First-principles data

formula; system; theory; remark; F 1s BE (vs. E_vac of the adsorbate-free surface, one-point calibration to experiment) [eV]
non-crystalline HfO2 carrying 6.7 fluorine atoms per nm² of surface; F atom (bonded to 2 Hf of the surface) of reacted F2 (split into 2 × F (on Hf)), coverage 0.84 per nm²; r2SCAN ΔSCF on r2SCAN+rVV10 geometries; "its lab check passed, but had no case like this; one small patch, and a learned potential made the glass; the surface is metastable, as it has a lower form; other products may be lower"; 690.11